Computed values

| compound | space group | method | C45 [GPa] | C46 [GPa] | C56 [GPa] |
|---|---|---|---|---|---|
| LaFeSn2 | P-1, No. 2 | DFT-r2SCAN | 1.3 | 1.8 | 1.3 |